HSE06 with spin–orbit coupling run on MgBeSn2P4 (I-4), electrons finished: Seebeck coefficient at 900 K (doping 1e+18 per cm³) = -680 μV/K, Seebeck coefficient at 900 K (doping 1e+19 per cm³) = -483 μV/K, Seebeck coefficient at 900 K (doping 1e+20 per cm³) = -297 μV/K, Seebeck coefficient at 900 K (doping 1e+21 per cm³) = -144 μV/K
r²SCAN run on cubic AlN (F4̄3m, No. 216) finished: band edge's slope at 300 K (valence edge at a fixed lattice) = 0.25 meV/K, band edge's zero point shift (valence edge at a fixed lattice) = 237 meV, band edge's shift at 300 K (valence edge at a fixed lattice) = 276 meV